According to PBEsol on HSE06 geometries, Pd on Al's site in wurtzite AlN (P63mc) (charge 0, spin 3/2, about C3v symmetry, nucleus: N with 4 Al at 1.88 to 1.90 Å, 4.8 Å from the atom with the most spin, mean of 6 alike) has a ¹⁴N Fermi contact hyperfine constant of 0.72 MHz, a dipolar hyperfine coupling T of ¹⁴N (A∥ = A_iso + 2T) of 0.38 MHz, an e²Qq/h (¹⁴N) of -0.10 MHz and a spin density integrated over the atom's Voronoi cell of 0.019 electrons.